Calculated properties

| Formula | Symmetry | System | Functional | Remark | Result |
|---|---|---|---|---|---|
| initially bare monoclinic ZrO2(-111), after replacing 6.8 O per nm² by 2 F each | - | removal of one surface atom as ZrF4(g), 1.33 nm² cell | RPBE//r²SCAN+rVV10 | not checked against measurements; an upper bound | removal energy (at the easiest site found, with any ligands taken from the surface) 0.45 eV |
| S in place of one Pt atom 4.6 Å below the Pt(111) surface | - | - | BEEF-vdW on rescaled rev-vdW-DF2 geometries | the same calculation in rev-vdW-DF2 missed its lab check on pure metals | substitution energy (S taken from gaseous H2S minus H2, Pt returned to solid Pt) 0.93 eV |
| low-density a-InGaZnO<sub>4</sub> model with ρ = 5.24 g·cm⁻³ | - | Ga atom (neighbours O at 1.84, 1.86 and 1.89 Å; H at 1.53 Å; nearest metal Zn at 2.85 Å; 1.53 Å from the defect) at an O vacancy holding one H (charge -1; as H on metal; the missing O was bonded to 2 In and 1 Ga; nearest metals In at 1.6 Å, In at 2.0 Å, In at 2.9 Å, In at 3.5 Å and Ga at 3.5 Å) | r2SCAN | such values missed their lab check; a learned potential made the glass; metals trap two of the electrons, and in HSE06 such forms are almost never as stable as charge +1 | quadrupole coupling C_Q of ⁷¹Ga -27.0 MHz; field-gradient asymmetry η 0.09 |
| H-transfer step from adsorbed NH<sub>2</sub>NH to the Mo(110) surface, NH<sub>2</sub>NH* → NHNH* + H* | - | - | RPBE//rev-vdW-DF2 | not checked against measurements | reaction energy (each species adsorbed separately) -0.65 eV |
| hydroxylated α-cristobalite SiO<sub>2</sub>(101) with 4.9 single silanols per nm² | - | etch step (*CH2)(*O)2SiF + HF(g) → (*O)2SiF2 + *CH3 (HF breaking the Si-C back bond; CH2 in place of one of the site's O neighbours), A = 1.63 nm² per surface cell | r²SCAN+rVV10 | - | length of the new Si-F bond in the product 1.57 Å; length of the new C-H bond in the product 1.09 Å |
| Gd-doped polar orthorhombic ZrO<sub>2</sub> (Pca2₁) with Gd on 6.25% of cation sites and charge-compensating vacancies on 1.56% of O sites | - | (001) film, +3% biaxial strain, one Zr<sub>30</sub>Gd<sub>2</sub>O<sub>63</sub> SQS | r2SCAN | not checked against measurements | mean static permittivity (at fixed strain) 31.8; static permittivity normal to the film (at fixed strain) 35.6; mean optical permittivity 4.92; static permittivity along the long axis a (at fixed strain) 22.6; static permittivity along b (at fixed strain) 37.1; static permittivity along the polar axis c (at fixed strain) 35.6 |
| 5-layer stack of WS2 in AbA CaC AcA BaB AbA stacking | - | atomic planes listed from the bottom, A/B/C for anions and a/b/c for cations | optB86b-vdW | not checked against measurements | valence band maximum relative to the vacuum above -5.286 eV; conduction band minimum relative to the vacuum above -4.197 eV |
| (0001) face of beta-Si<sub>3</sub>N<sub>4</sub> carrying 6.0 OH and 6.0 NH groups per square nanometer | - | etch step (*N)SiF3 + HF(g) → *NH + SiF4(g) (HF breaking the last Si-N back bond; once the site has reacted with 2 HF), 1.50 nm² slab model | r²SCAN+rVV10 | the reference surface relaxed to a lower form; the surface is metastable, as it has a lower form | zero-point correction to the activation barrier (from the adsorbed state) -0.01 eV; zero-point correction to the transition-state energy (relative to the separated reactants) 0.08 eV; zero-point correction to the adsorption energy before reaction 0.08 eV; zero-point correction to the reaction energy (from the separated reactants to the separated products) 0.08 eV |
| wurtzite-type GaN with gadolinium substituted on 16.7% of the cation sites | - | (0001) film, +1% biaxial strain, one Ga<sub>40</sub>Gd<sub>8</sub>N<sub>48</sub> SQS | LDA | the same calculation in r2SCAN+rVV10 missed its lab check | optical permittivity perpendicular to c 6.33; optical permittivity along c 6.37 |
| splitting of Ru(C<sub>2</sub>H<sub>5</sub>)(CO)* into co-products Ru(C<sub>2</sub>H<sub>5</sub>)* and CO* on the (0001) face of ruthenium | - | - | rev-vdW-DF2 | - | Ru-C distance in the transition state (breaking bond) 2.31 Å; magnitude of the transition state's imaginary frequency (rigid slab) 175 cm-1; net Bader charge on the adsorbate in the transition state -0.24 e; zero-point correction to the forward barrier -0.02 eV |
| Zr at the Σ11 (113)[1-10] symmetric tilt grain boundary in fcc Cu | - | substituting on the most open Cu site, one solute atom per 0.85 nm² | r2SCAN | this method missed its lab check | segregation energy from a substitutional site in bulk Cu (negative if bound) -0.45 eV |
| gaseous Ir(hfac)(CO)2 | - | name: dicarbonyl(hexafluoroacetylacetonato)iridium | ωB97X-D3(BJ) | - | zero-point energy 2.356 eV |
| layered hexagonal (held flat) GaN with Sc on 45.8% of the cation sites | - | stress-free, one quasi-random Ga26Sc22N48 cell | HSE06 on r²SCAN+rVV10 geometries | not checked against measurements | energy relative to the wurtzite phase 117.5 meV per formula unit |
| bare W(110) | - | reaction HfCp2Me2 → Hf(C5H5)2Me* + Me* (HfCp2Me2 = bis(cyclopentadienyl)dimethylhafnium) at a full inhibitor layer of (dimethylamino)trimethylsilane (bound by SiMe3(NMe2) → SiC5H14N* + ½ H2; 2.0 per nm²), 1.48 nm² cell, gas at 10 Pa | transition-state theory on r²SCAN+rVV10 | not checked against measurements; the inhibitors move aside, over an unknown barrier; with estimated vibrations | Arrhenius activation energy of the reaction from the adsorbed state (250 °C) 1.74 eV; log10 of the prefactor of the reaction from the adsorbed state in s⁻¹ (250 °C) 10.0; log10 of the rate constant of the reaction from the adsorbed state in s⁻¹ (250 °C) -6.8; log10 of the forward rate per site in s⁻¹, ignoring the reverse reaction (250 °C) -15.3 |
| clean (-111) face of HfO<sub>2</sub> in the monoclinic phase | - | surface Hf atom (bonded to 6 O, and to O of the adsorbate; 1.4 Å below the adsorbate-free surface's top heavy atom; one of 2 alike) beside reacted acetic acid (split into C2H3O2 (on Hf) and H (on O)), at a coverage of 0.76/nm² | HSE06 ΔSCF on r²SCAN+rVV10 geometries | its lab check passed, but had no case like this; its calibration, in a metal, may not carry over; other products may be lower; less sure for a transition metal in a compound | core-level Hf 4f7/2 binding energy (from the vacuum level of the adsorbate-free surface, calibrated to one measured line) 21.54 eV |
| a 3-atom Mo cluster on monolayer 1T-PtSe2 | - | lowest heaped or upright form | r²SCAN+rVV10 | a lower structure may have been missed | shortest Mo-Mo distance within the cluster 2.07 Å; shortest distance to a surface Se atom 2.47 Å; net Bader charge on the cluster 1.07 e; net Hirshfeld spin moment on the cluster 0.1 μB; adhesion energy against the free cluster frozen in this shape (positive if bound) 3.96 eV |
| a-In–Ga–Zn–O with cation ratio In:Ga:Zn = 3:2:1 | - | Ga atom (bonded to 4 O; 3.20 Å from the defect) at interstitial H (charge -1; as H on metal; nearest metals In at 1.7 Å, Zn at 2.8 Å, In at 3.1 Å, Ga at 3.2 Å and Ga at 3.2 Å) | HSE06 on r²SCAN geometries | such values missed their lab check; a learned potential made the glass; usually not the lowest form at this charge | quadrupole coupling C_Q of ⁷¹Ga 16.7 MHz |
| a-In–Ga–Zn–O with cation ratio In:Ga:Zn = 2:1:3 | - | O atom (bonded to 3 In and 1 Zn; to 2 In and 1 Zn without the defect; 2.62 Å from the defect) at an O vacancy holding two H (charge 0; as two H on metals; the missing O was bonded to 1 In and 2 Zn; nearest metals Zn at 2.2 Å, In at 2.2 Å, Zn at 2.4 Å, In at 2.9 Å and Zn at 3.2 Å) | r2SCAN | not checked against measurements; a learned potential made the glass; with the core hole its sign may differ | initial-state O 1s binding-energy shift (relative to its element's mean in the defect-free film) -0.07 eV; initial-state O 1s binding-energy shift (relative to the same atom without the defect) -0.25 eV |
| Nb | Im-3m | unsupported (100) film with a thickness of 1.16 nm, made, 7-layer slab | PBEsol on rescaled r²SCAN geometries | - | density of states at the Fermi level 1.07 states/(eV atom) |
| aqueous cleavage of the B-O bond of [B(OH)3-OSiH3]⁻ (a cluster model of borosilicate glass) by HF with H3O⁺ | - | 3 further explicit waters, etchant at 1 mol/L, its parts already together, dissociative path | ωB97M-V/SMD//B3LYP-D4 | this method missed its lab check | electronic energy of the reactant complex relative to the separated reactants -103.5 kJ/mol; electronic energy of the first transition state relative to the separated reactants (B-O breaks) -75.8 kJ/mol; electronic energy of the intermediate relative to the separated reactants (with the bond broken and nothing in its place) -111.9 kJ/mol; electronic energy of the second transition state relative to the separated reactants (B-F forms and H transfer) -88.3 kJ/mol; electronic energy of the product complex relative to the separated reactants -116.0 kJ/mol |
| SiH<sub>2</sub>F-GeH<sub>3</sub> + HO<sub>2</sub>⁻ reaction in aqueous solution (Si–Ge bond oxidation, SiGe cluster model) | - | stepwise oxidative pathway, 1 M etchant, 3 added explicit waters | DLPNO-CCSD(T)/CBS//B3LYP-D4 plus ωB97M-V/SMD solvation | this method missed its lab check | Gibbs energy of the reactant complex relative to the separated reactants (25 °C) 23.1 kJ/mol; Gibbs energy of the intermediate relative to the separated reactants (adduct, 25 °C) -33.1 kJ/mol; Gibbs energy of the second transition state relative to the separated reactants (Ge-O forms, Si-Ge breaks and O-O breaks, 25 °C) -15.9 kJ/mol; Gibbs energy of the product complex relative to the separated reactants (25 °C) -476.5 kJ/mol |
| single interstitial Ti atom in a-TiN | - | relaxed from the largest voids, site-averaged | RPBE on r²SCAN geometries | not checked against measurements; a learned potential made the glass | solution energy (against bulk Ti) -0.75 eV |
| TiI4/TiN(100) adsorption system with a bare substrate | - | molecularly adsorbed at 0.86 per nm² | rev-vdW-DF2 | the program warned about an electronic state | shortest bond from adsorbate Ti to surface N 1.97 Å |
| GaF<sub>3</sub>(01-12) with a single GaF<sub>3</sub> unit added | - | reaction Ga* + F* + Al(CH3)3(g) → Ga(CH3)* + AlF(CH3)2(g) at the added Ga atom (originally bonded to 6 F), A = 2.01 nm² per surface cell | ωB97M-V//r²SCAN+rVV10 | not checked against measurements | reaction energy of the ligand's uptake -1.67 eV |
| the gas-phase dissociative ionization e⁻ + GeMe2I → GeMe2⁺ + I + 2 e⁻ | - | - | B2GP-PLYP-D3(BJ)//ωB97X-D3(BJ) | not checked against measurements | thermochemical threshold energy at 0 K 9.78 eV |
| strained Si<sub>0.5</sub>Ge<sub>0.5</sub>(001)-(2×1):Cl, lattice-matched in plane to Si (strain −2.0%) | - | reaction SiCl2(g) + Cl* → SiCl3* (insertion in a surface bond) at a surface Si atom, lateral cell area of 2.36 nm² | r²SCAN+rVV10 | one random arrangement of the alloy | zero-point correction to the activation barrier (from the adsorbed state) 0.00 eV; zero-point correction to the transition-state energy (relative to the separated reactants) 0.02 eV; zero-point correction to the adsorption energy before reaction 0.02 eV; zero-point correction to the reaction energy (from the separated reactants to the product) 0.07 eV |
| Pca2₁ Hf<sub>0.5</sub>Zr<sub>0.5</sub>O<sub>2</sub>:N (3.12% anion-site substitution, 1.56% of O sites vacant for charge compensation) | - | zero stress, single Hf<sub>16</sub>Zr<sub>16</sub>O<sub>61</sub>N<sub>2</sub> SQS cell, homogeneous polarization switching with polar and spacer layers interchanged | PBEsol | not checked against measurements | switching barrier 63.5 meV per formula unit; energy of the reversed state relative to the start, with the dopants left in place 35.3 meV per formula unit; spontaneous polarization (half the charge switched along c) 52.1 μC/cm² |
| hexagonal La2O3 | P-3m1 | interstitial H, net spin 0 μB at charge +1 and 1 μB at charge 0 | DD-r²SCAN + one-dimensional multiphonon theory with HSE06 coupling | one charge is never the lowest (negative U); from an extrapolated curve; near or past the s-wave limit, so it only shows fast capture; such values missed their lab check badly, and real capture can be far faster | direct multiphonon capture cross-section at 300 K (electron capture at charge +1) 3.2e-13 cm² |
| fluorinated wurtzite ZnO(10-10), with 11.9 F per nm² | - | surface Zn atom (bonded to 2 O and 2 F, and to Cl of the adsorbate; 2.7 Å below the adsorbate-free surface's top heavy atom) beside reacted MoO2Cl2 (split into ClMoO2 (on F, O and Zn) and Cl (on Zn)), coverage 0.75 per nm² | r²SCAN ΔSCF on r²SCAN+rVV10 geometries | its lab check passed, but had no case like this; the surface is metastable, as it has a lower form; its calibration, in a metal, may not carry over; other products may be lower | core-level Zn 2p3/2 binding energy (from the vacuum level of the adsorbate-free surface, calibrated to one measured line) 1028.67 eV |
| gas-phase dissociative ionization e⁻ + ZnMe(GeH3) → Zn(GeH3)⁺ + CH3 + 2 e⁻ | - | - | CCSD(T)//ωB97X-D3(BJ) | not checked against measurements | thermochemical threshold energy at 0 K 9.92 eV |
| BaSi | Cmcm | c < a < b setting | PBEsol + Boltzmann transport with electron-phonon scattering | the same calculation in r2SCAN missed its lab check on Hall coefficients for a constant mean free path; so anisotropic that a polycrystal's value can lie far from the mean; the functionals disagree on the Hall coefficient's sign | ordinary weak-field Hall coefficient at 295 K (negative if electron-like) (field along a) -24.2 ×10⁻¹⁰ m³/C; ordinary weak-field Hall coefficient at 295 K (negative if electron-like) (field along b) 32.2 ×10⁻¹⁰ m³/C; ordinary weak-field Hall coefficient at 295 K (negative if electron-like) (field along c) -27.8 ×10⁻¹⁰ m³/C; ordinary weak-field Hall coefficient at 295 K (negative if electron-like) (averaged over directions) -6.61 ×10⁻¹⁰ m³/C; phonon-limited Hall mobility at 295 K (from the means over directions) 11 cm²/(V s) |
| the gas-phase dissociative electron attachment e⁻ + CoOF → CoF⁻ + O | - | - | PBE0-D3(BJ)//ωB97X-D3(BJ) | not checked against measurements | thermochemical threshold energy at 0 K 2.90 eV |